Compound & System & Functional & Remark & Result \\
\hline
cyclo[C(CHCH3)CHCHCHCH]* → cyclo[C(CHCH2)CHCHCHCH]* + H* on Ru(0001) & - & r²SCAN+rVV10//rev-vdW-DF2 & not checked against measurements & ΔE_rxn (species adsorbed separately) -0.52 eV \\
*CH3C(CH2)OH → *CH3C(CH)OH + *H over Ir(111) & - & optB88-vdW//rev-vdW-DF2 & not checked against measurements & ΔE_rxn (species adsorbed separately) 0.04 eV \\
the reaction SiH2F* → SiH2* + F* on Si-terminated Mo5Si3(110) & - & RPBE//rev-vdW-DF2 & not checked against measurements & ΔE_rxn (species adsorbed separately) 0.57 eV \\
Mo(110) (clean surface) & reaction Mo(MeCp)(CO)2(NO) → O* + C8H7MoNO2* (Mo(MeCp)(CO)2(NO) = dicarbonyl(methylcyclopentadienyl)(nitrosyl)molybdenum), cell footprint 1.12 nm² & optB88-vdW//r²SCAN+rVV10 & not checked against measurements & energy of the adsorbed products relative to the separated reactants, with surface annealing -9.71 eV \\
AlI2(ads) → AlI(ads) + I(ads) on CoAl(110) with mixed Al/Co termination & - & optB88-vdW//rev-vdW-DF2 & this method puts whole depositions too far uphill; a bond is so stretched that an adsorbate may be little more than its pieces & ΔE_rxn (species adsorbed separately) -0.17 eV \\
CH3CH2CHCH* ⟶ CH3CHCHCH* + H* at the Si-terminated (011) facet of PtSi (lattice constants b < a < c) & - & RPBE//rev-vdW-DF2 & not checked against measurements & ΔE_rxn (species adsorbed separately) -0.46 eV \\
AlCl4(ads) → AlCl3(ads) + Cl(ads) on NiAl(110) with mixed Al/Ni termination & - & RPBE//rev-vdW-DF2 & this method puts whole depositions too far uphill & ΔE_rxn (species adsorbed separately) -0.15 eV \\
SiHF2* ⟶ SiHF* + F* at the Ni-terminated (100) facet of δ-phase Ni2Si (lattice constants b < a < c) & - & optB88-vdW//rev-vdW-DF2 & not checked against measurements & ΔE_rxn (species adsorbed separately) 0.75 eV \\
OH-terminated amorphous HfO2 (6.7 OH nm⁻²) & reaction [C4H4N]* + HfCl4 → Cl* + [C4H4N]HfCl3 at a full inhibitor layer of pyrrole (bound by pyrrole + OH* → C4H4N* + H2O; 3.3 per nm²), cell footprint 1.19 nm² & ωB97M-V//r²SCAN+rVV10 & not checked against measurements; one patch of a glass that a learned potential made; other bonds change too & ΔE_r for non-interacting reactants going to non-interacting products -0.16 eV \\
reaction BC* → B* + C* on Al-terminated γ-TiAl(110) & - & optB88-vdW//rev-vdW-DF2 & not checked against measurements & ΔE_rxn (species adsorbed separately) 0.51 eV \\
W(110) (clean surface) & reaction Ru(EtCp)(NC4H4) → Ru(EtCp)* + NC4H4* (Ru(EtCp)(NC4H4) = (ethylcyclopentadienyl)(pyrrolyl)ruthenium), cell footprint 1.13 nm² & RPBE//r²SCAN+rVV10 & not checked against measurements & energy of the adsorbed products relative to the separated reactants, with surface annealing -2.30 eV \\
elementary step CH3OH* → CH3O* + H* on Cl-covered Rh(111) with 6.0 preadsorbed Cl atoms per nm² & 1.01 nm² of surface per periodic cell & RPBE//rev-vdW-DF2 & not checked against measurements & ΔE_rxn (species adsorbed separately) 0.70 eV \\
CH2CHC(ads) → CHCHC(ads) + H(ads) on NiSi(111) with mixed Ni/Si termination & - & RPBE//rev-vdW-DF2 & not checked against measurements & ΔE_rxn (species adsorbed separately) -0.19 eV \\
Cu(111) (clean surface) & reaction IMe → C5H7N2* + H* (by C-H scission; IMe = 1,3-dimethylimidazol-2-ylidene), cell footprint 0.88 nm² & rev-vdW-DF2//r²SCAN+rVV10 & not checked against measurements & energy change of reaction from isolated reactants to adsorbed products -1.08 eV \\
TiN (100), bare & reaction BuSH → SH* + C4H9* (BuSH = butanethiol), cell footprint 1.16 nm² & RPBE//r²SCAN+rVV10 & not checked against measurements & energy change of reaction from isolated reactants to adsorbed products -0.08 eV \\
GaN(0001), with three F for every four top Ga atoms & etch step *GaF2 + *N + HF(g) + HF(g) → *GaF2-F + *N-H + HF(g) (HF splitting its H-F bond over GaF2 and N, with a second HF as the proton's relay), simulation cell with a 1.05 nm² cross-section parallel to the surface & r²SCAN+rVV10 & not checked against measurements; other bonds change too; the polar slab has an unscreened field; the product isn't quite the equation's & energy change of reaction, separated reactants to products after desorption -0.72 eV; ΔE from separated reactants to adsorbed products, prior to desorption -1.11 eV; desorption energy (E_des) of the gas-phase product 0.39 eV \\